First-principles data

[GGA-PBE] CuAu-ordered GaAs0.5Sb0.5, under uniaxial strain of -0.5% in the [001] direction: theoretical band gap = 0.00 eV; vs measured: unstrained GaAs0.5Sb0.5 (alloy, F-43m): band gap = 0.81 eV
[LAK] tetragonal Sr2TiN2F2 (I4/mmm, tetragonal): theoretical band gap = 0.78 eV